AgFeGe2O6 (space group C2/c) / r²SCAN+U / shear modulus: 50 GPa / Young's modulus: 130 GPa